Computed values

When tetragonal NaAlTe2 [I4/mcm] (+4.5% strain applied along the [100] axis) is calculated with PBE+D4, the E(ε) − E(0) is 0.707 meV/atom and the applied uniaxial stress (σ > 0 for tension) is 0.258 GPa.